We ran r2SCAN+rVV10 with HSE06 band edges on Pt(111) deposited on Al-terminated LiAlO2(101) and found that its electron barrier is 3.68 eV. We ran r2SCAN with HSE06 band edges on the CuGa2/6H-SiC(0001) interface (remark: this method failed its lab check) and found that its electron barrier is 1.20 eV and its hole barrier is 1.71 eV. When KTaO3(100)/tetragonal HfO2(001) is calculated with r2SCAN+rVV10 with HSE06 band edges, the valence offset (film less substrate) is 1.02 eV and the conduction offset (film less substrate) is -1.85 eV. When the AlAs0.5P0.375Sb0.125/GaAs1−xPx (x = 0.125) heterojunction (substrate: GaAs(001)) is calculated with HSE06 + SOC, the electron barrier from the first layer into the second is 0.100 eV, the hole barrier from the first layer into the second is -0.328 eV, the calculated first layer's gap is 1.629 eV and the calculated second layer's gap is 1.401 eV. When WS2(0001)/TiS2(0001) is calculated with r2SCAN+rVV10 with HSE06 band edges, the valence offset (film less substrate) is 0.71 eV and the conduction offset (film less substrate) is 1.60 eV. When the TiSi2/Si(001) interface, with Sc segregation is calculated with r2SCAN meta-GGA, the interface energy is 1.19 J/m². When a WSi2(110)/TiGe2(010) stack is calculated with r2SCAN+rVV10, the work of separation is 2.50 J/m², the shortest distance across is 2.46 Å and the contact potential is -0.32 eV. We ran r2SCAN meta-GGA on Al in place of Ge at the interface of NiGe(212) on Ge(001) (1.55×10¹⁴ per cm²) (remark: the contact is strongly strained; an idealized interface; this method failed its lab check) and found that its segregation energy (from the interior of Ge) is -0.93 eV, its segregation energy (from the interior of NiGe) is -0.19 eV and its partition energy (inside NiGe less inside Ge) is -0.74 eV. When YGaO3/Na0.5Ag0.5SbO3 on Na0.5Ag0.5SbO3(001) is calculated with a dielectric-dependent hybrid + SOC (remark: this method failed a lab check: barrier for electrons), the electron barrier from the first layer into the second is -3.697 eV. We ran r2SCAN meta-GGA on a-Al2O3 covered by largely disordered AgY (remark: a learned potential made the glass; this method failed its lab check) and found that its effective work function is 3.240 eV. We ran r2SCAN+rVV10 on a Re(0001)/ferroelectric orthorhombic ZrO2(110) stack (remark: this method failed a lab check: work of separation) and found that its work of separation is 1.99 J/m². When an InGaP2(100) [zincblende (110)]/rhombohedral BaTiO3(11-20) stack is calculated with r2SCAN+rVV10, the work of separation is 1.18 J/m², the shortest distance across is 2.21 Å and the interface dipole is 1.68 eV. When BaMgF4(010)/WS2(0001) is calculated with r2SCAN+rVV10 with HSE06 band edges, the valence offset (film less substrate) is -4.78 eV and the conduction offset (film less substrate) is 3.18 eV. We ran r2SCAN meta-GGA on the NiBi2/GaN(0001) interface and found that its interface energy is 1.43 J/m². We ran r2SCAN meta-GGA on the Rh/4H-SiC(000-1) interface and found that its interface energy is -0.32 J/m². When Cm B4C(010) on P63/mmc BN(0001) is calculated with r2SCAN+rVV10 with HSE06 band edges, the valence offset (film less substrate) is 0.86 eV and the conduction offset (film less substrate) is -0.87 eV.